Calculated properties

tetragonal ZrO2 (P42/nmc) whose cation sites are 12.5% Al and 6.25% Ti and whose O sites are 3.12% vacant for charge compensation (stress-free, one quasi-random Zr26Al4Ti2O62 cell) was studied in HSE06 on r2SCAN+rVV10 geometries (remark: not checked against measurements), where its computed band gap (counting any defect levels) equals 4.83 eV.
Within HSE06 on r2SCAN+rVV10 geometries, polar orthorhombic HfO2 (space group Pca2_1) with 12.5% of the cations replaced by Ga and 12.5% by Ta (stress-free, one quasi-random Hf24Ga4Ta4O64 cell, uniform polarization reversal through the tetragonal structure) (remark: the tetragonal structure is distorted) is found to have a computed band gap (at the transition state) of 5.45 eV.
Within HSE06 on r2SCAN+rVV10 geometries, tetragonal (P42/nmc) Hf0.5Zr0.5O2 with Mg on 3.12% of the cation sites and compensating vacancies on 1.56% of the O sites (clamped to the polar phase's (001) plane at 0% biaxial strain, in its own lowest orientation, one quasi-random Zr16Hf15MgO63 cell) (remark: not checked against measurements) is found to have a computed band gap (counting any defect levels) of 5.71 eV.
CaTiO3 crystallized in a perovskite lattice ((001) film at 0% biaxial strain, space group Pnma) was studied in DD-PBE0 on r2SCAN+rVV10 geometries (remark: not checked against measurements), where its computed band gap equals 3.87 eV.
P21/c ZrO2 co-doped with 6.25% Y and 6.25% Ga on the cation sublattice, charge-compensated by vacancies on 3.12% of O sites (stress-free, one quasi-random Zr28Y2Ga2O62 cell) was studied in LDA (remark: not checked against measurements), where its computed band gap (counting any defect levels) equals 3.66 eV.
tetragonal (P42/nmc) ZrO2 with Gd on 6.25% of the cation sites, Ga on 6.25% of the cation sites and compensating vacancies on 3.12% of the O sites (stress-free, one quasi-random Zr28Gd2Ga2O62 cell) was studied in HSE (remark: not checked against measurements; 4f levels left out), where its computed band gap (counting any defect levels) equals 5.57 eV.
polar orthorhombic HfO2 (space group Pca2_1) with 6.25% of the cations replaced by Al and 6.25% by Nb (stress-free, one quasi-random Hf28Al2Nb2O64 cell, uniform polarization reversal with the polar and spacer layers swapping roles) was studied in HSE06 on r2SCAN+rVV10 geometries, where its computed band gap (at the transition state) equals 4.96 eV.
Within HSE06 on r2SCAN+rVV10 geometries, brookite TiO2 with 2 Ba for Ti and 2 O vacancies in 8 formula units (lowest arrangement found, stress-free, space group Pc) (remark: not checked against measurements; the brookite cell is probably only metastable; the brookite cell is partly reconstructed; the brookite cell's phonons weren't tested) is found to have a computed band gap of 4.41 eV.
Within HSE06 on r2SCAN+rVV10 geometries, Gd-substituted polar orthorhombic ZrO2 with Gd on 6.25% of cation sites and 1.56% of the O sites vacant to compensate it ((001) film at 0% biaxial strain, one quasi-random Zr30Gd2O63 cell, lowest unconstrained path found for polarization reversal in 32 formula units) (remark: 4f levels left out) is found to have a computed band gap (at the transition state) of 5.47 eV.
wurtzite AlN with Mg on 16.7% of the cation sites and Zr on 16.7% of the cation sites (stress-free, one quasi-random Al32Mg8Zr8N48 cell) was studied in r2SCAN+rVV10 (remark: the same calculation in HSE06 missed its lab check), where its computed band gap (counting any defect levels) equals 2.37 eV.
Within rev-vdW-DF2, 5-layer MoS2 with AbA CaC AcA CaC AbA stacking (sites lettered from the bottom, anions in capitals) (remark: not checked against measurements) is found to have a computed band gap of 0.94 eV.
Within GGA-PBEsol, indium- and tantalum-codoped HfO2, space group Pbcn (No. 60), cation-site fractions 12.5% In and 12.5% Ta (stress-free, one quasi-random Hf24In4Ta4O64 cell) (remark: not checked against measurements) is found to have a computed band gap (counting any defect levels) of 3.90 eV.
Within HSE06 on r2SCAN+rVV10 geometries, wurtzite AlN doped with 8.33% Sc on the cation sites ((0001) film at -1% biaxial strain, one quasi-random Al44Sc4N48 cell, uniform polarization reversal through the layered hexagonal structure) is found to have a computed band gap (at the transition state) of 3.86 eV.
Within HSE06 on r2SCAN+rVV10 geometries, layered hexagonal (held flat) AlN with Zn on 16.7% of the cation sites and Zr on 16.7% of the cation sites (stress-free, one quasi-random Al32Zn8Zr8N48 cell) (remark: this method missed its lab check) is found to have a computed band gap (counting any defect levels) of 1.63 eV.
a stack of α-In2Se3-type Ga2Se3 (fourfold side down), α-In2Se3-type Ga2Se3 (fourfold side up) and α-In2Se3-type Ga2Se3 (fourfold side down) (bottom to top) in AbBcA BcAaB AbBcA stacking (sites lettered from the bottom, anions in capitals) was studied in rev-vdW-DF2 (remark: not checked against measurements), where its computed band gap equals 0.61 eV.
wurtzite GaN doped with 16.7% Gd on the cation sites ((0001) film at +1% biaxial strain, one quasi-random Ga40Gd8N48 cell, uniform polarization reversal through the layered hexagonal structure) was studied in HSE06 on r2SCAN+rVV10 geometries (remark: 4f levels left out), where its computed band gap (at the transition state) equals 2.66 eV.
monoclinic Hf0.25Zr0.75O2 (P21/c) missing 3.12% of its O atoms, with the resulting vacancies uncompensated (stress-free, one quasi-random Zr24Hf8O62 cell) was studied in HSE06 on r2SCAN+rVV10 geometries (remark: not checked against measurements), where its computed band gap (counting any defect levels) equals 1.58 eV.
Within HSE06 on r2SCAN+rVV10 geometries, a bilayer heterostructure of H-MoSTe atop WSe2 (stacking sequence AbA CaC, S-Mo-Te with S at the interface) (sites lettered from the bottom, anions in capitals, strained to a common lattice) (remark: not checked against measurements) is found to have a computed band gap of 0.75 eV.
Within HSE06 on r2SCAN+rVV10 geometries, brookite TiO2 with 1 Al for Ti and 1 V for Ti in 16 formula units (lowest arrangement found, stress-free, space group P1) (remark: not checked against measurements; the brookite cell's phonons weren't tested) is found to have a computed band gap of 3.49 eV.
the antipolar Pbca phase of HfO2 with La substituted on 18.8% of the cation sites and 4.69% of the O sites vacant for charge compensation (stress-free, one quasi-random Hf26La6O61 cell) was studied in HSE06 on r2SCAN+rVV10 geometries (remark: not checked against measurements; the antipolar phase is strongly distorted), where its computed band gap (counting any defect levels) equals 5.10 eV.
Within DD-PBE0 on r2SCAN+rVV10 geometries, a perovskite SrTiO3 supercell of 8 formula units with 2 Ti replaced by Nb and 1 Sr removed (lowest arrangement found, stress-free, space group P2) (remark: not checked against measurements) is found to have a computed band gap of 3.36 eV.
Within HSE, wurtzite GaN with Gd on 25% of the cation sites (stress-free, one quasi-random Ga36Gd12N48 cell) (remark: this method missed its lab check; 4f levels left out) is found to have a computed band gap (counting any defect levels) of 2.90 eV.
Within HSE06 on r2SCAN+rVV10 geometries, the 180° polarization domain wall on (10-10) in wurtzite-structure SiC (the zigzag inversion boundary IDB*, at -4% biaxial strain across the polar axis) (remark: not checked against measurements; small changes of the gap are unreliable) is found to have a computed band gap (of a single domain, on the supercell's k-mesh) of 2.67 eV, a computed band gap (with the walls, on the supercell's k-mesh) of 2.81 eV, a valence band edge relative to a single domain's of -0.04 eV and a conduction band edge relative to a single domain's of 0.10 eV.
the 180° ferroelectric domain wall parallel to (100) in the polar orthorhombic (Pca2_1) phase of Hf0.5Zr0.5O2 (with the tetragonal pattern kept and the polar layers in register, cations ordered in planes that alternate along c, at -2% biaxial strain across the polar axis) was studied in r2SCAN+rVV10 (remark: not checked against measurements), where its computed band gap (of a single domain, on the supercell's k-mesh) equals 4.53 eV, its computed band gap (with the walls, on the supercell's k-mesh) equals 4.19 eV, its valence band edge relative to a single domain's equals 0.17 eV and its conduction band edge relative to a single domain's equals -0.16 eV.
Within r2SCAN+rVV10, wurtzite Zn0.67Mg0.33O with 4.17% Li on the cation sublattice compensated by V_O on 2.08% of O sites (stress-free, one quasi-random Zn30Mg16Li2O47 cell) (remark: the same calculation in HSE06 missed its lab check) is found to have a computed band gap (counting any defect levels) of 1.93 eV.
Within DD-PBE0 on r2SCAN+rVV10 geometries, SrTiO3 crystallized in a perovskite lattice ((001) film clamped to the lattice of SrVO3, space group I4cm) (remark: not checked against measurements) is found to have a computed band gap of 3.67 eV.
Within HSE06 on r2SCAN+rVV10 geometries, the 180° polarization domain wall on (21-30) in wurtzite-structure ZnS (an IDB* with a kink every 2½ cells, whose step moves those kinks, at +2% biaxial strain across the polar axis) (remark: not checked against measurements; small changes of the gap are unreliable) is found to have a computed band gap (of a single domain, on the supercell's k-mesh) of 3.21 eV, a computed band gap (with the walls, on the supercell's k-mesh) of 3.20 eV, a valence band edge relative to a single domain's of 0.03 eV and a conduction band edge relative to a single domain's of 0.02 eV.
wurtzite Al0.67Sc0.33N with Ca on 2.08% of the cation sites and O on 2.08% of the anion sites (stress-free, one quasi-random Al31Sc16CaN47O cell) was studied in HSE (remark: this method missed its lab check), where its computed band gap (counting any defect levels) equals 4.66 eV.
NdGaO3 (Pnma) was studied in HSE06 on r2SCAN+rVV10 geometries (remark: 4f levels left out), where its computed band gap equals 5.69 eV. Measurements on NdGaO3 (Pnma) find a band gap of 3.8 eV (single crystal).
the antipolar Pbca phase of Hf0.5Zr0.5O2 with La substituted on 6.25% of the cation sites and 1.56% of the O sites vacant for charge compensation (clamped to the polar phase's (111) plane at -3% biaxial strain, in its own lowest orientation, one quasi-random Hf15Zr15La2O63 cell) was studied in r²SCAN (remark: not checked against measurements), where its computed band gap (counting any defect levels) equals 3.97 eV.
Within HSE06 on r2SCAN+rVV10 geometries, Gd-doped monoclinic ZrO2 (P21/c) with Gd on 12.5% of cation sites and charge-compensating vacancies on 3.12% of O sites (clamped to the polar phase's (001) plane at -2% biaxial strain, in its own lowest orientation, one quasi-random Zr28Gd4O62 cell) (remark: not checked against measurements; 4f levels left out) is found to have a computed band gap (counting any defect levels) of 5.16 eV.
Within HSE06 on r2SCAN+rVV10 geometries, tetragonal HfO2 (P42/nmc) whose cation sites are 12.5% Y and 6.25% Ce and whose O sites are 3.12% vacant for charge compensation (stress-free, one quasi-random Hf26Y4Ce2O62 cell) (remark: not checked against measurements; the tetragonal cell is distorted, and is tetragonal only on average) is found to have a computed band gap (counting any defect levels) of 3.62 eV.